Q: What does r²SCAN give for a Si dangling bond (backed by three Si, a centre of the Pb family) near the interface of SiO2 on Si(110) (0.7 Å into the Si from interface 2, total charge 0, reaction: Si• + H2O → Si-OH + H) (remark: one path at one site in one model; the bonds that change differ from those named; the released atom ends up bonded, not free; the products have a lower arrangement; only H's modes are counted; not checked against measurements)?
A: The zero-point energy contribution to the forward reaction barrier for hydrogen (¹H) is -0.220 eV, the ZPE correction to E_a,fwd with D in place of H is -0.156 eV, the zero-point energy correction to the reverse barrier for hydrogen is -0.074 eV, the zero-point vibrational energy correction to the reverse activation barrier, deuterium isotope is -0.052 eV, the zero-point energy of the products minus that of the reactants, with hydrogen is -0.147 eV and the ZPE correction to the reaction energy (D) is -0.104 eV.

Q: What does r²SCAN give for trivalent Si center back-bonded to two Si atoms and one O atom near the interface of Si(001)/SiO2/HfO2 (0.5 Å into the Si from interface 4, the lower (001) face of Si against SiO2, total charge 0, reaction: Si-H + H2O → Si-OH + H2) (remark: one path at one site in one model; more than one step, with one saddle converged; the products have a lower arrangement; only H's modes are counted; not checked against measurements)?
A: The zero-point energy contribution to the forward reaction barrier for hydrogen (¹H) is -0.148 eV, the ZPE correction to E_a,fwd with D in place of H is -0.105 eV, the zero-point energy correction to the reverse barrier for hydrogen is -0.026 eV, the zero-point vibrational energy correction to the reverse activation barrier, deuterium isotope is -0.018 eV, the zero-point energy of the products minus that of the reactants, with hydrogen is -0.122 eV and the ZPE correction to the reaction energy (D) is -0.087 eV.